Calculated properties

With HSE06, we obtain for an intermetallic VNi(101) slab in P4/nmm (10.3 Å thick film) a work function of 4.55 eV.

With PBEsol, we obtain for YTiIr2Al in I-4m2 (remark: without LO-TO splitting) a top optical phonon of 360 cm-1.

With HISS, we obtain for the cerium yttrium rhodium phosphide CeY3Rh4P4 in C2 (remark: doubtful: it includes the strain energy of another functional's geometry) an energy of mixing from YRhP and CeRhP in the I41md structure of -1.107 meV/atom.

With PBEsol, we obtain for a (100)-oriented surface of magnesium lanthanum indium silicide Mg2LaInSi in I4mm (6.6 Å thick film) a calculated band gap of 0.00 eV.

Calculations on a neutral Pd vacancy (site 2 of 2) in ZrPd3 in I4/mmm (32-atom cell, Zr-rich) with r2SCAN yield a defect formation energy of 1.10 eV.

Calculations on a (100)-oriented surface of ruthenium nickel silicide RuNiSi in Pnma (8.2 Å thick film) with LDA (remark: doubtful: it includes the strain energy of another functional's geometry) yield a surface energy of 2.99 J/m2.

Calculations on an In6N3PAs2(10-10) slab in P31m (11.5 Å thick film) with N12 yield an ionization energy of 4.38 eV.

With HISS, we obtain for In2AlNP2 in Imm2 a calculated band gap of 1.05 eV.

With PET-OMAD-S (machine-learned potential), we obtain for Pd incorporated on the Al sublattice (Pd(Al)) in A15 Mo3Al in Pm-3n (on 1 of 8 sublattice sites) a substitution energy of 1.12 eV.

With r2SCAN+rVV10, we obtain for a PbClBr(110) slab in Pnma (7.8 Å thick film) an electron affinity of 3.27 eV.

Calculations on Ta incorporated on the Zr sublattice (Ta(Zr)) (site 3 of 3) in intermetallic HfZr5In6 in Immm (on 1 of 15 sublattice sites) with HSE06 yield a density of states within about 0.4 eV of the Fermi level of 0.475 states/eV per atom.

With r2SCAN, we obtain for an intermetallic Ca2Mg3Zn(10-10) slab in P63/mmc (15.9 Å thick film) a surface energy of 0.73 J/m2.

With HSE06, we obtain for Cs2ZnSnTe2Se2 in C2 a calculated band gap of 2.25 eV.

With LDA, we obtain for the rhodium silver fluoride RhAg2F8 in C2/m a net moment of 0.13 μB/atom.

With GLLB-SC, we obtain for an ultrathin sheet of Hf2ZrS2Se4 in C2/m (2L) (remark: doubtful) a mean electron mass of 0.41 m_e.

With r2SCAN, we obtain for B incorporated on the C sublattice (B(C)) in molybdenum platinum carbide Mo2PtC in P-3m1 (on 1 of 9 sublattice sites) a density of states within about 0.4 eV of the Fermi level of 0.668 states/eV per atom.

With revTPSS, we obtain for the titanium gallium arsenide Ti6Ga2As in P-62m (remark: doubtful: it includes the strain energy of another functional's geometry) an energy of formation of -0.63 eV/atom.

With PBEsol, we obtain for the (10-10) surface of RuRh2Ga3 in P-3m1 (11.0 Å film) a calculated band gap of 0.00 eV.

With optB88-vdW, we obtain for Nb8CN4 in P4/mmm a density of states within about 0.4 eV of the Fermi level of 0.605 states/eV per atom.

Calculations on intermetallic CaMgLa4Zn6 in I4/mmm with PBEsol yield a volume of 23.6 Å³/atom.

With LDA, we obtain for a sheet of Zr3NbS8 in R-3m (2 layers) a work function of 5.68 eV.

Calculations on the (001) surface of Sr2AgGe2 in C2/m (9.8 Å film) with HSE06 yield a calculated band gap of 0.00 eV.

Calculations on the vanadium tungsten tantalum sulfide VW2TaS8 in P3m1 with PBEsol+DMFT yield a largest lasting moment of a d shell in the paramagnet of 0.564 μB and a largest instantaneous moment of a d shell of 1.842 μB.

Calculations on intermetallic Cu2Ag7 in P-31m with PBEsol yield a density of states within about 0.4 eV of the Fermi level of 0.257 states/eV per atom, a shear modulus (Hill average) of 33.85 GPa, a Young's modulus (Hill average) of 93.23 GPa, an elastic constant C11 of 185.6 GPa, an elastic constant C12 of 103.0 GPa and an elastic constant C13 of 89.69 GPa.

Calculations on a (110)-oriented surface of plutonium diantimonide (PuSb2) in Cmce (8.6 Å thick film) with optPBE-vdW (remark: doubtful: it includes the strain energy of another functional's geometry) yield a surface energy of 0.62 J/m2.

Calculations on the (100) surface of NpAs2 in P4/nmm (7.8 Å film) with LDA yield a work function of 4.10 eV.

With PBEsol+DMFT, we obtain for a neutral missing Al atom (Va(Al)) (site 2 of 2) in intermetallic VCu5Al2 in Pmmm (32 atoms/cell) a largest lasting moment of a d shell in the paramagnet of 1.538 μB and a largest instantaneous moment of a d shell of 2.425 μB.

With r2SCAN, we obtain for the uranium bismuth telluride UBiTe in P4/nmm a density of states within about 0.4 eV of the Fermi level of 0.907 states/eV per atom, a spin polarisation near the Fermi level of 77.15 % and a largest spin moment on one atom of 2.691 μB.

With SevenNet-0 (machine-learned potential), we obtain for a CdAl4Sb4S(11-20) slab in R3m (4.3 Å thick film) a surface energy of 0.32 J/m2.

With optB86b-vdW, we obtain for a (100) surface slab of barium copper sulfur fluoride (BaCuSF) (slab thickness of about 8 Å) an electron affinity of 2.09 eV.

With r2SCAN, we obtain for P substituting for S (4-fold site) in covellite CuS in P63/mmc (5.56% P) a lattice constant a of 3.767 Å, a lattice constant c of 16.35 Å, a mean distance from the doped site to its 4 nearest neighbours of 2.213 Å and a change in volume per atom of -0.251 %.

Calculations on an ultrathin sheet of hafnium zirconium tin sulfide HfZrSnS6 in R3 (1 monolayer) with LDA yield a calculated band gap of 0.64 eV.